At the LDA level, a neutral missing Ti atom (VTi) (3-fold site) in Mn1 Ni1 O6 Ti2 (R3) (40-atom cell, chemical potentials of the pure elements) (remark: doubtful: it includes the strain energy of another functional's geometry) shows a defect formation energy of 7.16 eV.
At the GGA-PBEsol level, the (001) surface of Ti2WSi6 (C222) (12.9 Å film) shows a surface energy γ of 2.20 J m-2.
According to r²SCAN, Br substituting for S (site 4 of 6) in YBi2SbS6 (Cm) (16.7% Br) has a calculated largest gap near E_F of 0.828 eV and a calculated HOMO-LUMO gap of 0.000 eV.
At the LDA level, a slab cut parallel to the (100) plane of Al3 Li1 (≈10 Å thick, Al → Pb substitution at the outermost Al sites) shows a mean density of states in a window of roughly ±0.2 eV centred on E_F of 0.396 states/eV per atom.
At the GGA-PBEsol level, a (0 0 1) slab of chlorargyrite (AgCl) (slab thickness = 5.5 Å) shows an electron affinity χ of 4.56 eV. Experiment gives AgCl (Fm-3m) an electron affinity of 3 eV.
According to GGA-PBE, Al1 Ga1 O3 (R3c) has a maximum zone-centre vibrational frequency of the computational cell of 683.8 cm^-1.
At the AM05 level, a 2D form of Ge1 O8 Pb3 Zn4 (remark: doubtful: the cell and its end members may not have kept one structure) shows an E_mix (reference: ZnPbO2 and ZnGeO2 sheets of the same type) of -17.06 meV/atom.
At the PBE+D4 level, a neutral missing O atom (VO) (site 1 of 2) in Al3 Ga1 O6 (R3) (40-atom cell, chemical potentials of the pure elements) (remark: doubtful: it includes the strain energy of another functional's geometry) shows a defect formation energy of 5.58 eV.
According to GGA-PBE, WReO6 (P4/mmm) has a mean density of states in a window of roughly ±0.4 eV centred on E_F of 0.171 states/eV per atom.
At the LDA level, O4 Si1 Ti1 (Cmmm) (remark: without LO-TO splitting) shows a highest optical phonon frequency at Γ of 871 cm^-1.
According to HSEsol, Al1 In3 Sb4 (P-43m) (remark: doubtful: it includes the strain energy of another functional's geometry) has a mixing energy relative to AlSb and InSb in the F-43m structure of 2.995 meV/atom.
At the MACE-MPA-0 (machine-learned potential) level, Nb on the Zr site (NbZr) in polar orthorhombic ZrO2 (substituted fraction x = 1/8) shows a substitution energy of 2.71 eV.
At the GGA-PBEsol level, Nb1 O4 V1 (I41md) shows a unit-cell parameter a of 6.625 angstrom, a c-axis length of 5.891 angstrom, a crystallographic density D_x of 5.339 g/cc, an average nearest-neighbor distance of 1.950 angstrom and an average distance between Nb and its 6 nearest neighbours of 1.997 angstrom.
According to HSE06@PBE, the (11-20) surface of Ga4AlAs5 (Cm) (4.0 Å film) has a calculated lowest direct bandgap of 2.505 eV. In experiments on Al0.2Ga0.8As (alloy, F-43m), the band gap is 1.76 eV (film, low temperature, -400 mV bias, photocurrent onset).
At the revPBE level, a (1 0 0) slab of Ba1 I1 O2 Sc1 (Cmcm) (slab thickness = 6.0 Å) (remark: doubtful: it includes the strain energy of another functional's geometry) shows a surface energy γ of 0.77 J m-2.
At the GGA-PBE level, a (1 1 0) slab of Ag1 Se1 (F-43m) (slab thickness = 12.4 Å) shows a mean density of states in a window of roughly ±0.2 eV centred on E_F of 0.921 states/eV per atom.
According to GGA-PBE, a (1 0 0) slab of Mn1 Mo1 (Cmmm) (slab thickness = 10.9 Å) has a calculated band gap of 0.00 eV.
At the HSE06@PBE level, a sheet of InGaS2 (P3m1) (3 layers) (remark: doubtful) shows an electron affinity χ of 4.12 eV.
According to GGA-PBE, C on the N site (CN) (next to 6 Zr) in Hf1 N3 Zr2 (P-3m1) (16.7% C-doped) has a mean density of states in a window of roughly ±0.4 eV centred on E_F of 0.298 states/eV per atom.
According to LDA, a (0 1 0) slab of O5 Ta2 (Pmmn) (slab thickness = 19.5 Å) has an electron affinity χ of 4.96 eV. In the lab, O5 Ta2 (phase not stated) shows an electron affinity of 3.3 eV.
At the r²SCAN level, a neutral missing Ag atom (VAg) (10-fold site) in beta-Ag2Te (P21/c) (24-atom simulation cell) (remark: doubtful) shows a mean density of states in a window of roughly ±0.4 eV centred on E_F of 0.205 states/eV per atom.
At the GGA-PBEsol level, I on the Te site (ITe) in a sheet of Te2 W1 (biaxial strain ε_∥ = +2%, I doping level 4.17%) (remark: doubtful) shows a WF of 3.76 eV.
At the GGA-PBE level, a neutral H interstitial in marcasite FeS2 (Pnnm) (24-atom cell) shows a max. displacement of host atoms of 0.089 angstrom.
At the PBE0@PBE level, a (1 0 0) slab of Ga1 Li1 S2 (Pna21) (slab thickness = 16.4 Å) shows a calculated lowest direct bandgap of 4.371 eV. Experimentally, bulk Ga1 Li1 S2 (Pna21) has a band gap of 4.15 eV.
At the GGA-PBE level, N substituting for C (next to 1 Si and 3 Ti) in TiSiC2 (P63mc) (1 in 16) shows a substitution energy of -2.23 eV.
At the WC level, a 2D form of Sb2 Se1 Te2 (remark: doubtful) shows an E_vac − E_VBM of 5.58 eV.
According to GGA-PBE, a neutral missing In atom (VIn) in In1 Pt1 Sc1 (P31m) (27-atom cell, chemical potentials of the pure elements) (remark: doubtful: it includes the strain energy of another functional's geometry) has a defect formation energy of 1.70 eV.
According to HSE, a neutral missing Sb atom (VSb) in a sheet of Bi1 Sb1 Se1 Te2 (35-atom simulation cell) (remark: doubtful) has an electron affinity χ of 5.53 eV.
According to GGA-PBE, Pt on the Fe site (PtFe) (8-fold site) in Co1 Fe5 Rh4 (P4/m) (20% Pt-doped) (remark: doubtful: the average over energy may be far from the value at the Fermi level itself, and can even change the other way) has a mean density of states in a window of roughly ±0.4 eV centred on E_F of 1.008 states/eV per atom and a degree of spin polarisation around E_F of -23.32 %.
According to r²SCAN, the (111) surface of cubic Ag2O (Pn-3m) (8.1 Å film) has an E_vac − E_VBM of 5.16 eV.
At the r2SCAN+D3(BJ) level, a sheet of CdSiS3 (P3m1) (2 layers) (remark: doubtful: it includes the strain energy of another functional's geometry) shows a cleavage energy E_cl of 0.40 J m-2.
At the GGA-PBEsol level, the (010) surface of AlB2P2As (Imm2) (5.2 Å film) shows a surface energy γ of 1.19 J m-2.